CaCuZnAl (No. 160), neutral Cu vacancy, supercell size: 32 atoms; DFT (LDA); mean density of states in a window of roughly ±0.4 eV centred on EF: 0.433 states/eV per atom
Y3Ni8Ag (Cm), neutral Ni vacancy (site 3 of 4), 36-atom cell; HSEsol; mean density of states in a window of roughly ±0.4 eV centred on EF: 0.501 states/eV per atom
Ta7Ru6B8 (No. 175), Ga substituting for B (6-fold site), 1-in-16 replacement; hybrid DFT (HSE06); mean density of states in a window of roughly ±0.4 eV centred on EF: 0.302 states/eV per atom
BaHf4S8 (No. 166), neutral Ar at an interstitial site, supercell size: 26 atoms; hybrid DFT (HSE06); mean density of states in a window of roughly ±0.4 eV centred on EF: 0.278 states/eV per atom
Fe4Co3Ni (No. 47); BEEF-vdW; mean density of states in a window of roughly ±0.4 eV centred on EF: 0.954 states/eV per atom; spin polarization near the Fermi level: -71.51 %; maximum local spin moment: 2.717 μ_B
V2MoMn (No. 123), neutral Mo-on-Mn antisite, supercell size: 32 atoms; DFT-PBEsol; mean density of states in a window of roughly ±0.4 eV centred on EF: 0.635 states/eV per atom
HfTiMoCo (No. 216), Ru substituting for Co, 1-in-8 replacement; BEEF-vdW; mean density of states in a window of roughly ±0.4 eV centred on EF: 0.980 states/eV per atom
Rh7Sn (Fm-3m), Pb substituting for Sn, 1 in 4; DFT (LDA); mean density of states in a window of roughly ±0.4 eV centred on EF: 1.141 states/eV per atom
YPd4Al3 (No. 166), neutral Pd-on-Y antisite, supercell size: 32 atoms; DFT-PBEsol; mean density of states in a window of roughly ±0.4 eV centred on EF: 0.385 states/eV per atom
MoNiAl10 (No. 148); DFT-PBEsol; mean density of states in a window of roughly ±0.4 eV centred on EF: 0.497 states/eV per atom
LaRh6In5 (No. 65), neutral In vacancy (site 3 of 3), supercell size: 36 atoms; hybrid DFT (HSE06); mean density of states in a window of roughly ±0.4 eV centred on EF: 0.260 states/eV per atom
Zr4AgZn (P4/mmm), neutral Zn-on-Ag antisite, 24-atom cell; DFT (LDA); mean density of states in a window of roughly ±0.4 eV centred on EF: 0.885 states/eV per atom
La5Pb3Se (P63/mcm); hybrid DFT (HSE06); mean density of states in a window of roughly ±0.4 eV centred on EF: 0.528 states/eV per atom
TiCr (No. 194), vanadium substituting for Cr, 1-in-18 replacement; r²SCAN+rVV10; mean density of states in a window of roughly ±0.4 eV centred on EF: 1.308 states/eV per atom
Pd3NiGe4 (No. 6), neutral Pd-on-Ni antisite, supercell size: 32 atoms; DFT (r2SCAN); mean density of states in a window of roughly ±0.4 eV centred on EF: 0.279 states/eV per atom
W2B3 (No. 44), neutral W vacancy (10-fold site), supercell size: 25 atoms; DFT-PBEsol; mean density of states in a window of roughly ±0.4 eV centred on EF: 0.239 states/eV per atom